{"compound": "tetragonal niobium oxide arsenate", "space_group": "P4/n", "system": "Ta at the Nb position, 1 out of 8", "method": "HSE06", "remark": "doubtful: the cell isn't fully relaxed", "theoretical widest gap near the Fermi level [eV]": 5.157, "theoretical gap between filled and empty levels [eV]": 5.157}